Computed values

| Crystal | System | Method | Remark | Result |
|---|---|---|---|---|
| amorphous In-Ga-O with In:Ga = 1:2 | O atom (bonded to 3 Ga at 1.86 to 1.97 Å), defect-free, quenched sample 8 | LAK on r2SCAN geometries | such values missed their lab check; a learned potential made the glass | oxygen-17 quadrupolar coupling C_Q 5.32 MHz |
| amorphous 3:1:1 indium-gallium-zinc oxide | O atom (bonded to 3 In and 1 Ga; 2.58 Å from the defect) at an O vacancy with one H 3.6 Å away (charge -1; as H on metal; the missing O was bonded to 3 In; the metals nearest to the vacant site are Ga at 1.7 Å, In at 1.7 Å, In at 2.3 Å, In at 3.1 Å and In at 3.1 Å) | HSE06 on r2SCAN geometries | such values missed their lab check; a learned potential made the glass; it may ionize in a larger cell; metals trap two of the electrons, and in HSE06 such forms are almost never as stable as charge +1 | oxygen-17 quadrupolar coupling C_Q 3.98 MHz |
| amorphous 1:4:1 indium-gallium-zinc oxide | O atom (bonded to 1 In and 3 Ga at 1.89 to 2.21 Å), defect-free, quenched sample 8 | r2SCAN with semicore states | such values missed their lab check; a learned potential made the glass | oxygen-17 quadrupolar coupling C_Q -2.12 MHz |
| amorphous 1:3:2 indium-gallium-zinc oxide | O atom (bonded to 2 Ga and 1 Zn; 3.63 Å from the defect) at an O vacancy holding one H (charge -1; as H on metal; the missing O was bonded to 2 Ga and 1 Zn; nearest metals Ga at 1.5 Å, Ga at 1.6 Å, Zn at 2.0 Å, Ga at 3.5 Å and Zn at 3.5 Å) | HSE06 on r2SCAN geometries | such values missed their lab check; a learned potential made the glass; metals trap two of the electrons, and in HSE06 such forms are almost never as stable as charge +1 | oxygen-17 quadrupolar coupling C_Q 5.85 MHz |
| amorphous 2:1:3 indium-gallium-zinc oxide | O atom (bonded to 3 In and 1 Zn; 2.61 Å from the defect) at an O vacancy holding one H (charge +1; as H on metal; the missing O was bonded to 3 In and 1 Zn; nearest metals In at 2.0 Å, In at 2.1 Å, Zn at 2.5 Å, In at 2.6 Å and Zn at 3.2 Å) | HSE06 on r2SCAN geometries | such values missed their lab check; a learned potential made the glass | oxygen-17 quadrupolar coupling C_Q -3.33 MHz |
| amorphous InGaZnO4 of low density (5.53 g/cm³) | O atom (bonded to 2 In and 1 Zn; 2.38 Å from the defect) at an O vacancy holding one H (charge -1; as H on metal; the missing O was bonded to 3 In and 1 Zn; nearest metals Zn at 2.1 Å, In at 2.3 Å, In at 2.5 Å, In at 2.5 Å and In at 2.8 Å) | r2SCAN | such values missed their lab check; a learned potential made the glass; it may ionize in a larger cell; metals trap two of the electrons, and in HSE06 such forms are almost never as stable as charge +1 | oxygen-17 quadrupolar coupling C_Q 2.81 MHz; asymmetry parameter η of the electric field gradient tensor 0.77 |
| amorphous 2:3:1 indium-gallium-zinc oxide | O atom (bonded to 3 In and 1 Zn at 1.97 to 2.36 Å), defect-free, quenched sample 6 | LAK on r2SCAN geometries | such values missed their lab check; a learned potential made the glass | oxygen-17 quadrupolar coupling C_Q -1.59 MHz |
| amorphous Ga-Zn oxide (Ga:Zn = 2:1) | O atom (bonded to 2 Ga and 2 Zn; 2.86 Å from the defect) at interstitial H (charge -1; as H on metal; nearest metals Ga at 1.5 Å, Zn at 2.4 Å, Ga at 2.5 Å, Ga at 2.9 Å and Ga at 3.3 Å) | r2SCAN | such values missed their lab check; a learned potential made the glass; usually not the lowest form at this charge | oxygen-17 quadrupolar coupling C_Q 2.16 MHz; asymmetry parameter η of the electric field gradient tensor 0.39 |
| amorphous Ga2O3 | O atom (bonded to 3 Ga at 1.80 to 1.99 Å), defect-free, quenched sample 7 | r2SCAN with semicore states | such values missed their lab check; a learned potential made the glass | oxygen-17 quadrupolar coupling C_Q 3.87 MHz |
| amorphous In-Ga oxide (In:Ga = 2:1) | O atom (bonded to 3 In and 1 Ga; 3.58 Å from the defect) at interstitial H (charge +1; as a hydroxyl; nearest metals Ga at 2.2 Å, Ga at 2.5 Å, In at 2.7 Å, In at 2.8 Å and Ga at 2.8 Å) | r2SCAN | such values missed their lab check; a learned potential made the glass | oxygen-17 quadrupolar coupling C_Q -3.67 MHz; asymmetry parameter η of the electric field gradient tensor 0.50 |
| amorphous In-Ga-O with In:Ga = 1:1 | O atom (bonded to 2 In and 1 Ga; 2.58 Å from the defect) at interstitial H (charge -1; as a hydroxyl; nearest metals Ga at 2.3 Å, Ga at 2.5 Å, In at 2.6 Å, Ga at 2.6 Å and In at 2.9 Å) | HSE06 on r2SCAN geometries | such values missed their lab check; a learned potential made the glass; metals trap two of the electrons, and in HSE06 such forms are almost never as stable as charge +1; includes a lasting rearrangement of the glass | oxygen-17 quadrupolar coupling C_Q 6.14 MHz |
| amorphous Ga-Zn-O with Ga:Zn = 1:5 | O atom (bonded to 1 Ga and 3 Zn; 2.44 Å from the defect) at an O vacancy (charge +2; the missing O was bonded to 5 Zn; nearest metals Zn at 2.3 Å, Zn at 2.3 Å, Zn at 2.4 Å, Zn at 2.6 Å and Zn at 2.7 Å) | HSE06 on r2SCAN geometries | such values missed their lab check; a learned potential made the glass; includes a lasting rearrangement of the glass | oxygen-17 quadrupolar coupling C_Q -3.63 MHz |